Calculated properties

* SnGeTe2 (P4/mmm), (110) surface plane, 6.1 Å thick layer: r2SCAN meta-GGA calculated band gap 0.35 eV